## In2GaAlO6 [R3, #146], +1.5% biaxial strain in the (11-20) plane
DFT (PBEsol) results
strain perpendicular to the (11-20) plane: -1.266 %

## Ta2W3MoN6 [P3m1, #156], +3% biaxial strain in the (11-20) plane
DFT (PBE) results
strain perpendicular to the (11-20) plane: -3.525 %

## AgInTe2 [R3m, #160], +1.6% biaxial strain in the (11-20) plane
DFT (PBE) results
strain perpendicular to the (11-20) plane: -1.617 %

## CdSnO3 [R32, #155], +0.8% biaxial strain in the (11-20) plane
DFT (PBEsol) results
strain perpendicular to the (11-20) plane: -0.834 %

## Nb2InC MAX phase [P63/mmc], +0.75% biaxial strain in the (11-20) plane
r2SCAN meta-GGA results
strain perpendicular to the (11-20) plane: -0.459 %

## TbYAl4 [P6/mmm], +1.2% biaxial strain in the (11-20) plane
DFT (PBEsol) results
strain perpendicular to the (11-20) plane: -0.583 %

## Hf2VN3 [P-3m1], -2.4% biaxial strain in the (11-20) plane
r2SCAN meta-GGA results
strain perpendicular to the (11-20) plane: 2.399 %

## Ca2PbF6 [P-3m1, #164], +0.5% biaxial strain in the (11-20) plane
DFT (PBE) results
strain perpendicular to the (11-20) plane: -0.522 %

## Ti6InPb [P-6m2, #187], -3% biaxial strain in the (11-20) plane
DFT-LDA results
strain perpendicular to the (11-20) plane: 5.887 %

## Mg3Zn4O7 [R3m, #160], -1% biaxial strain in the (11-20) plane
DFT (PBE) results
strain perpendicular to the (11-20) plane: 0.869 %

## ReRu4Ir3 [P3m1, #156], -3% biaxial strain in the (11-20) plane
DFT (PBEsol) results
strain perpendicular to the (11-20) plane: 2.455 %

## Fe2Rh3In [P-3m1, #164], -0.5% biaxial strain in the (11-20) plane
DFT (PBEsol) results
strain perpendicular to the (11-20) plane: 0.473 %

## SiGe [P3m1, #156], +1.5% biaxial strain in the (11-20) plane
DFT (PBEsol) results
strain perpendicular to the (11-20) plane: -0.676 %

## wurtzite InSb, +0.5% biaxial strain in the (11-20) plane
DFT (PBE) results
strain perpendicular to the (11-20) plane: -0.373 %

## CoAg [P-6m2, #187], -3% biaxial strain in the (11-20) plane
DFT (PBEsol) results
strain perpendicular to the (11-20) plane: 3.663 %

## Ta2TiC3 [P-3m1, #164], -2.25% biaxial strain in the (11-20) plane
DFT (PBE) results
strain perpendicular to the (11-20) plane: 1.344 %